trigonal Cd1 Se4 Te2 Zn5 (#157) was studied in SevenNet-l3i5 (machine-learned potential), where its ΔE_f equals -0.61 eV atom⁻¹.
orthorhombic In3 Nb2 Sc1 (#65) was studied in PET-MAD-S 1.6 (machine-learned potential), where its lowest q = 0 optical phonon frequency ν_opt (minus sign if imaginary) equals 111.7 cm^-1.
Within PET-OMat-S (machine-learned potential), BaLaFe2O6 (P4/mmm) is found to have a lowest q = 0 optical phonon frequency ν_opt (minus sign if imaginary) of 59.60 cm^-1.
monoclinic Ag2 Li2 Mo1 O4 (#12) (constrained to the Na2Li2MoO4 lattice) was studied in PBEsol, where its density of states within about 0.2 eV of the Fermi energy equals 0.227 states/eV per atom and its spin polarization near the Fermi level equals 65.19 %.
CrPd2Ag (P4/mmm) was studied in PBEsol (remark: doubtful: the k-mesh, or the interpolation on it, may be too coarse), where its E_MAE (easy axis > 0) equals 0.001 meV per atom and its K_u equals 0.009 MJ/m³.
tetragonal Al1 Co5 Cu1 (#107) (biaxially strained by +1.6% in the (001) plane, cell otherwise fixed) was studied in r2SCAN, where its density of states within about 0.2 eV of the Fermi energy equals 0.607 states/eV per atom, its spin polarization near the Fermi level equals -54.50 % and its largest single-site spin moment (m_max) equals 1.935 μB.
Within PBEsol, hexagonal Ag1 Au1 Cs2 Te2 (#187) is found to have a computed bandgap of 0.00 eV.
Within WC+SOC, spinel CdGa2O4 (Fd-3m) (at 4 GPa) is found to have a reciprocal of the direction-averaged inverse hole effective mass of 1.354 m0.
Y4Sb3S (Pmm2) was studied in WC (remark: doubtful: it includes the strain energy of another functional's geometry), where its ΔE_f equals -1.34 eV atom⁻¹.
Within PBEsol, tetragonal As2 Ga3 Sb1 (#119) is found to have a lowest q = 0 optical phonon frequency ν_opt (minus sign if imaginary) of 53.19 cm^-1.
Within r2SCAN, Nb6AlGaC2 (Amm2) (+2% biaxial strain in the (010) plane) is found to have an atomic volume of 15.2 Å^3/atom.
Within r2SCAN, YPdP (P-6m2) is found to have a bulk modulus K of 124 GPa.